DFT results

Calculations on Ca/Zr co-substituted wurtzite AlN with cation-site fractions of 16.7% Ca and 16.7% Zr ((0001) growth plane, 0% biaxial strain, disorder represented by a single quasi-random Al32Ca8Zr8N48 supercell) with r2SCAN (remark: the same calculation in r2SCAN+rVV10 missed its lab check) yield an optical permittivity perpendicular to c of 5.08 and an optical permittivity along c of 5.23.
Calculations on perovskite-type SrHfO3 co-doped on the Hf sublattice with 1 Mg and 2 Ta per 8 formula units (stress-free P-1 structure, most stable ordering found, pseudocubic frame with a ≤ b ≤ c) with PBEsol (remark: not checked against measurements) yield a lattice constant a of 4.037 Å, a lattice constant b of 4.039 Å, a lattice constant c of 4.047 Å, a volume per formula unit of 65.98 Å³, a mean bond angle at the anions that join octahedra of 158.6 degrees and a largest deviation of a cell angle from 90° of 0.2 degrees.
Calculations on SiF4 surface species on a NbSi2(10-12) slab with silicon termination with RPBE//rev-vdW-DF2 (remark: the same calculation in rev-vdW-DF2 missed its lab check) yield an adsorption energy (negative if bound) of 0.08 eV and a formation energy (against HF(g), SiH4(g) and H2(g)) of -4.55 eV.
Calculations on the gas-phase dissociation InMe2(OH) → InMe2 + OH with B2GP-PLYP-D3(BJ)//ωB97X-D3(BJ) (remark: not checked against measurements) yield a bond dissociation energy at 0 K of 3.97 eV.